Calculated properties

ωB97M-V//r2SCAN+rVV10 predicts that SiMe3(OMe) adsorbed on amorphous SiO2 with 4.1 OH per nm² (coverage 0.69 per nm², intact) (remark: the same calculation in r2SCAN+rVV10 missed its lab check; one small patch, and a learned potential made the glass; the surface is metastable, as it has a lower form) has an adsorption energy E_ads (negative = exothermic) of -1.09 eV.